According to r²SCAN, a single-layer NbOI₂ sheet with the NbOI₂-type lattice (-2% uniaxial strain along the halogen-bridged axis, other axis clamped, relaxed from a polar start) (remark: not checked against measurements) has a 2D stress along the metal–O chain axis (sign convention: tension > 0) of -0.09 N/m and a 2D stress along the halogen-bridged axis, positive if tensile of -1.51 N/m.